Be$_{2}$SiC$_{2}$ in #137
functional: r²SCAN
absorption length at 30.4 nm (TDDFT): 57.6 nm
absorption length at 58.4 nm (TDDFT): 9.4 nm
30.4 nm reflectivity calculated with time-dependent DFT: 0.89 %
58.4 nm reflectivity calculated with time-dependent DFT: 39.0 %

MnScGaS$_{4}$ in #62
functional: r²SCAN
absorption length at 30.4 nm (TDDFT): 28.7 nm
absorption length at 58.4 nm (TDDFT): 18.0 nm
30.4 nm reflectivity calculated with time-dependent DFT: 0.34 %
58.4 nm reflectivity calculated with time-dependent DFT: 8.6 %

HfNbC2 in I41/amd
functional: r²SCAN
absorption length at 30.4 nm (TDDFT): 6.9 nm
absorption length at 58.4 nm (TDDFT): 6.7 nm
30.4 nm reflectivity calculated with time-dependent DFT: 3.13 %
58.4 nm reflectivity calculated with time-dependent DFT: 32.7 %

Mn$_{2}$CoB$_{2}$ in #65
functional: r²SCAN
absorption length at 30.4 nm (TDDFT): 22.9 nm
absorption length at 58.4 nm (TDDFT): 6.7 nm
30.4 nm reflectivity calculated with time-dependent DFT: 0.82 %
58.4 nm reflectivity calculated with time-dependent DFT: 24.5 %

LiB in #194
functional: r²SCAN
absorption length at 30.4 nm (TDDFT): 96.5 nm
absorption length at 58.4 nm (TDDFT): 24.9 nm
30.4 nm reflectivity calculated with time-dependent DFT: 0.16 %
58.4 nm reflectivity calculated with time-dependent DFT: 4.6 %